{"formula": "InAl3P4", "sg": "P-43m", "case": "interstitial C, an ordered alloy", "xc": "DD-RSH-CAM", "remark": "a lower state may be missing; a charge may not be stable; this method missed its lab check", "highest stable charge [e]": 2, "lowest stable charge [e]": -2}
{"formula": "ordered Hf₀.₅Zr₀.₅O₂", "sg": "P2₁, no. 4", "case": "substitutional calcium impurity at the zirconium site, an ordered alloy", "xc": "DFT-HSE06", "remark": "a further charge may be stable", "highest stable charge [e]": 0.00, "lowest stable charge [e]": -2}
{"formula": "orthorhombic antimony selenide", "sg": "Pnma, no. 62", "case": "ruthenium interstitial defect", "xc": "DFT-HSE06", "remark": "a lower state may be missing; a further charge may be stable; this method missed its lab check", "highest stable charge [e]": 3, "lowest stable charge [e]": -2}
{"formula": "zincblende aluminum phosphide", "sg": "F4̄3m, no. 216", "case": "substitutional niobium impurity at the aluminum site", "xc": "DD-RSH-CAM", "highest stable charge [e]": 2, "lowest stable charge [e]": 0.00}
{"formula": "ZrO2", "sg": "Pca21", "case": "Na on Zr's site", "xc": "r²SCAN with HSE06 band edges", "remark": "a further charge may be stable", "highest stable charge [e]": 1}
{"formula": "gallium antimonide-I", "case": "substitutional potassium impurity at the gallium site", "xc": "r²SCAN+rVV10 with HSE06 band edges", "remark": "a further charge may be stable", "highest stable charge [e]": 0.00, "lowest stable charge [e]": -2}
{"formula": "ordered Mg₀.₂₅Zn₀.₇₅Se", "sg": "P4̄3m, no. 215", "case": "substitutional silicon impurity at the zinc site, an ordered alloy", "xc": "DD-RSH-CAM", "remark": "a further charge may be stable", "highest stable charge [e]": 2, "lowest stable charge [e]": 0.00}
{"formula": "zincblende zinc sulfide", "case": "phosphorus interstitial defect", "xc": "r²SCAN with HSE06 band edges", "remark": "a lower state may be missing; a further charge may be stable", "highest stable charge [e]": 3, "lowest stable charge [e]": -1}
{"formula": "cristobalite-like germanium diselenide", "sg": "I4̄2d, no. 122", "case": "substitutional boron impurity at the selenium site", "xc": "DFT-HSE06", "remark": "a further charge may be stable", "highest stable charge [e]": 0.00, "lowest stable charge [e]": -3}
{"formula": "ordered In₀.₅Al₀.₅P", "sg": "P4̄m2, no. 115", "case": "substitutional hydrogen impurity at the phosphorus site", "xc": "r²SCAN with HSE06 band edges", "highest stable charge [e]": 2}
{"formula": "ordered AlSb₀.₇₅As₀.₂₅", "sg": "P4̄3m, no. 215", "case": "oxygen interstitial defect, an ordered alloy", "xc": "r²SCAN+rVV10 with HSE06 band edges", "remark": "a lower state may be missing", "highest stable charge [e]": 1, "lowest stable charge [e]": -2}
{"formula": "rhombohedral bismuth selenide", "sg": "R3̄m, no. 166", "case": "silicon interstitial defect", "xc": "r²SCAN+rVV10 with HSE06 band edges", "remark": "a lower state may be missing; this method missed its lab check", "highest stable charge [e]": 4, "lowest stable charge [e]": 0.00}
{"formula": "CuAu-ordered GaAlAs2", "sg": "P-4m2", "case": "Co on Ga's site, an ordered alloy", "xc": "r²SCAN with HSE06 band edges", "remark": "a further charge may be stable; this method missed its lab check", "highest stable charge [e]": 0.00, "lowest stable charge [e]": -1}
{"formula": "ordered GeSe₀.₂₅S₀.₇₅", "sg": "P1̄, no. 2", "case": "substitutional rhodium impurity at the germanium site, an ordered alloy, on the 2i site with 2 S + 1 Se neighbours at a mean 2.48 Å", "xc": "DD-RSH-CAM", "remark": "a lower state may be missing; a further charge may be stable", "highest stable charge [e]": 1}
{"formula": "ordered Ga₀.₂₅Al₀.₇₅P", "sg": "P4̄3m, no. 215", "case": "substitutional antimony impurity at the aluminum site, an ordered alloy", "xc": "r²SCAN with HSE06 band edges", "highest stable charge [e]": 2, "lowest stable charge [e]": 0.00}
{"formula": "α-bismuth telluride", "case": "substitutional nickel impurity at the bismuth site", "xc": "DFT-HSE06", "remark": "a further charge may be stable; this method missed its lab check", "highest stable charge [e]": 0.00}